| crystal | space group | method | formation energy from the elements [eV/atom] |
|---|---|---|---|
| V4Pt5Pd | No. 123 | DFT-PBEsol | -0.5 |
| CaLa2CBi | No. 123 | DFT-PBEsol | -0.5 |